Compound	System	Functional	Remark	Result
amorphous TiSi2O6	reaction Ti-O + NH3 → Ti-NH2 + H-O of one molecule with one Ti-O bond, at one 1.82 Å bond picked for a low transition state, with the attacked Ti bonded to 6 O, and the leaving O to 1 Si and 1 Ti at an angle of 140° to the bond, with the molecule beside it, before it reacts	r2SCAN+rVV10	a learned potential made the glass; other bonds change too	partial charge of the attacked titanium from Bader analysis 2.28 e; net Bader charge on the departing O -1.40 e; net Bader charge on the reacting molecule's N -1.26 e; transferred-H Bader charge 0.46 e
SrTiO₃ (amorphous)	reaction Ti-O + H2 → Ti-H + H-O of one molecule with one Ti-O bond, at one 1.74 Å bond picked as typical, with the attacked Ti bonded to 5 O, and the leaving O to 1 Ti and 3 Sr at angles of 111°, 127° and 142° to the bond, before the molecule comes	r2SCAN+rVV10	a learned potential made the glass	partial charge of the attacked titanium from Bader analysis 2.26 e; net Bader charge on the departing O -1.20 e